According to r²SCAN+rVV10, FrYbTe2 in R-3m has a maximum integrated spin magnetization within an atomic sphere of 0.55 μB.